formula, system, method, remark, core-level Ga 2p3/2 binding-energy shift (relative to the substrate's own line) [eV], initial-state part of the Ga 2p3/2 shift (relative to the substrate's own line) [eV], final-state (screening) part of the Ga 2p3/2 shift (relative to the substrate's own line) [eV]
adsorbate-free β-Ga2O3(010), "surface Ga atom (bonded to 5 O; 1.7 Å below the adsorbate-free surface's top heavy atom) beside reacted TaCl5 (split into Cl4Ta (on Ga and O) and Cl (on Ga)), surface concentration Γ = 0.73 nm⁻²", r2SCAN ΔSCF on r2SCAN+rVV10 geometries, "its lab check passed, but had no case like this; the surface is metastable, as it has a lower form; other products may be lower", 0.42, 0.51, -0.09